Calculations on the formation of Si(NH2)3(OP(O)(OH)2) and SiH3(NH2) from Si(NH2)3(NHSiH3) and H3PO4 in water (non-ionized species at 1 mol·L⁻¹ in pure water, solvent not modeled explicitly) with PBE0-D3(BJ)/SMD//B3LYP-D4 (remark: checked against only a few measurements) yield a ΔG at 25 °C of -76.4 kJ mol⁻¹.
With r2SCAN+rVV10, we obtain for the reaction O-H* + AlMe2(OiPr) → O-AlMe2* + iPrOH (AlMe2(OiPr) = isopropoxodimethylaluminium) at a full inhibitor layer of bis(dimethylamino)dimethylsilane (bound by SiMe2(NMe2)2 + H* → SiC4H12N* + C2H7N; 2.1 per nm²), less one molecule per cell, on amorphous SiO2 with 4.1 OH per nm² (1.45 nm² cell) (remark: one patch of a glass that a learned potential made; the reference layer relaxed to a lower form; the slab has a lower form) a partial charge of the reacting H atom at the transition state from Bader analysis of 0.64 e and a partial charge of the reacting Al atom at the transition state from Bader analysis of 2.44 e.
With r2SCAN + Boltzmann transport, we obtain for fcc Cu(100) with a p(1×1) H overlayer at 1 ML coverage (smallest surface unit cell) (remark: this method missed its lab check; the layer's order was imposed; the layer has no moiré or disorder to scatter from) a surface diffuseness 1 − p (0 = fully specular) of 0.027 and a (ρ − ρ_bulk)·d per surface of a thick film of 0.31 μΩ cm nm.
Calculations on the Si-N cleavage reaction in silicon nitride wet etching by aqueous HF2⁻ (model cluster Si(NH2)2F-NHSiH3) (no further explicit waters, etchant at 1 mol/L, associative path) with LC-ωPBE-D3(BJ)/SMD//B3LYP-D4 (remark: this method missed its lab check; the change with temperature is unreliable; probably overstates the barrier, as another protonated group would leave first; with so few waters the separated reactants lie too high, so the etchant seems too reactive; ωB97M-V's Si-N barriers are far below those from measured etch rates) yield a per-bond log10 TST rate (rate in s⁻¹) for 1 M etchant at T = 80 °C of 4.2.
With ωB97M-V//PBE0-D3(BJ), we obtain for the gas-phase reaction SeH(NH2) → Se + NH3 (remark: not checked against measurements) an enthalpy of reaction at 298 K of 97.6 kJ mol⁻¹, a Gibbs energy change on reaction at 298 K and 1 bar of 65 kJ mol⁻¹, a Gibbs energy change on reaction at 500 K and 1 bar of 43 kJ mol⁻¹ and a Gibbs energy change on reaction at 700 K and 1 bar of 21 kJ mol⁻¹.
With r2SCAN+rVV10, we obtain for a surface Ir atom (bonded to 9 Ir, and to F of the adsorbate; 1.2 Å below the adsorbate-free surface's top heavy atom; one of 2 alike) beside reacted XeF2 (split into Xe (on Ir) and 2 × F (on Ir)) on 0.25 ML O(fcc)/Ir(111)-(2×2) (at a coverage of 0.98/nm²) (remark: other products may be lower) a smallest bonded Ir–Ir distance of 2.69 angstrom, a max. Ir-Ir bond distance of 2.73 angstrom and a bond length between surface Ir and adsorbate F of 1.94 angstrom.
Calculations on a gain peak (mostly the Si-H stretch of SiH bonded to three Si; the lower in wavenumber of 2 such) in the infrared difference spectrum (after less before, reacting groups only, field normal to the surface, 20 cm-1 line width) of the step Si-H* + SiMe3(NMe2) → Si-SiMe3* + HNMe2 on Si(111) with a full monolayer of H in on-top sites (1.2 nm² surface cell) with r2SCAN+rVV10 (remark: not checked against measurements; this method's intensities are noisy on Si and Ge, and weak ones by twofold or more; the product may have lower forms) yield an IR band strength gained per cell, quoted for a single line with the same peak height of 9.7 km/mol.
With r2SCAN+rVV10 with PBEsol's Born charges and ε∞, we obtain for perovskite SrTiO3 with 1 Y substituting for Ti and 1 H interstitial per 8 formula units (most favorable arrangement found, cell and ions relaxed, space group P1, pseudo-cubic axes with a ≤ b ≤ c, monodomain fixed-strain response at 0 K) (remark: this method missed its lab check; the field probably drives it into or near another form; the cell is polar, so this may be a frozen ferroelectric's response; omits the quantum motion that keeps real SrTiO3 non-polar) a large-signal ε_r (E ∥ b, ±1 MV/cm) of 127, a change in b-axis polarization from 0 to 1 MV/cm, for the stiffer sign of the field of 5.64 μC/cm2, a volumetric capacitive energy density at 1 MV cm⁻¹ along b, for the field sign giving the smaller induced polarization of 2.55 J/cm³, an induced polarization ΔP at E = 1 MV/cm in the more polarizable sense of b of 16.70 μC/cm2 and a stored energy density U under an electric field of 1 MV/cm in the more polarizable sense along b of 8.47 J/cm³.
Calculations on the gas-phase reaction Y(iPr)3 → Y(iPr)2 + iPr with a collision-limit estimate on CCSD(T)//PBE0-D3(BJ) (remark: not checked against measurements) yield an upper bound on log10(k∞/s⁻¹) at 200 °C of -8.6, an upper bound on log10(k∞/s⁻¹) at 300 °C of -3.7 and an upper bound on log10(k∞/s⁻¹) at 400 °C of -0.3.
Calculations on an In atom (bonded to 6 O; 3.48 Å from the defect) at an O vacancy holding two H (charge 0; as two H on metals; the missing O was bonded to 1 In and 2 Zn; nearest metals Zn at 2.2 Å, In at 2.2 Å, Zn at 2.4 Å, In at 2.9 Å and Zn at 3.2 Å) in a-In–Ga–Zn–O with cation ratio In:Ga:Zn = 2:1:3 with r²SCAN (remark: not checked against measurements; a learned potential made the glass; with the core hole its sign may differ) yield an In 1s binding energy shift in the initial-state approximation, relative to the In mean in the pristine film of 0.09 eV and an initial-state ΔBE(In 1s) vs. the same atom without the defect of 0.09 eV.
With rev-vdW-DF2, we obtain for the reaction RuCp2(g) + 15 H2(g) → Ru(s) + 10 CH4(g) (remark: this method missed its lab check, putting depositions too far uphill) a ΔE_el for the reaction of -11.97 eV, a reaction free energy ΔG(T = 200 °C, p_i = 1 bar for each gas) of -6.85 eV, a reaction free energy ΔG(T = 300 °C, p_i = 1 bar for each gas) of -6.26 eV and a reaction free energy ΔG(T = 400 °C, p_i = 1 bar for each gas) of -5.62 eV.
With ωB97M-V//ωB97X-D3(BJ), we obtain for gas-phase HCl activation by Ru(dmbd)(CO)2 to form the oxidative addition product RuH(dmbd)Cl(CO)2 (dmbd: 2,3-dimethylbutadiene) (remark: this method missed its lab check on transition metals' reaction enthalpies; a species has a lower, rearranged form; the path may end in a higher isomer of the product) a ΔH_rxn at 298 K of -110.9 kJ mol⁻¹, a Gibbs free energy of reaction at 100 °C and 1 bar of -52.6 kJ mol⁻¹, a Gibbs free energy of reaction at 200 °C and 1 bar of -36.9 kJ mol⁻¹, a Gibbs free energy of reaction at 300 °C and 1 bar of -21.4 kJ mol⁻¹ and a Gibbs free energy of reaction at 400 °C and 1 bar of -6.0 kJ mol⁻¹.
With LDA, we obtain for Pca2₁ Hf0.5Zr0.5O2 with 6.25% Si on the cation sites ((001) growth plane, -3% biaxial strain, disorder represented by a single quasi-random Hf15Zr15Si2O64 supercell) (remark: not checked against measurements) a tr(ε^S)/3 (static, relative) of 21.3, an ε_zz^S (static, z along the film normal) of 23.7, an average high-frequency dielectric constant ε_∞ of 5.27, an ε_11^S (static, a = long axis) of 18.6, an ε_b at fixed strain (static) of 21.5 and a static dielectric constant along the polar c axis at fixed strain of 23.7.
With HSE06 on r2SCAN geometries, we obtain for a Zn atom (bonded to 5 O; 3.75 Å from the defect) at an O vacancy (charge +2; the missing O was bonded to 2 In, 1 Ga and 1 Zn; nearest metals Ga at 2.2 Å, In at 2.3 Å, In at 2.6 Å, Zn at 3.7 Å and Zn at 3.7 Å) in amorphous InGaZnO4 of low density (5.53 g/cm³) (remark: such values missed their lab check; a learned potential made the glass; includes a lasting rearrangement of the glass; the sign means little, as η is near 1) a ⁶⁷Zn quadrupolar coupling constant C_Q of -19.2 MHz.
Calculations on a Ga atom (bonded to 4 O; 3.12 Å from the defect) at an O vacancy holding one H (charge -1; as H on metal; the missing O was bonded to 1 In and 2 Ga; nearest metals Ga at 1.8 Å, Ga at 2.0 Å, Ga at 2.8 Å, In at 3.0 Å and Zn at 3.3 Å) in a-In–Ga–Zn–O with cation ratio In:Ga:Zn = 1:3:2 with HSE06 on r2SCAN geometries (remark: such values missed their lab check; a learned potential made the glass; metals trap two of the electrons, and in HSE06 such forms are almost never as stable as charge +1; includes a lasting rearrangement of the glass) yield a ⁷¹Ga NMR quadrupolar coupling parameter C_Q of 17.8 MHz.
Calculations on the gas-phase reaction e + NH2 → NH + H⁺ + 2e with CCSD(T)//ωB97X-D3(BJ) (remark: not checked against measurements) yield a thermochemical onset at 0 K of 17.54 eV.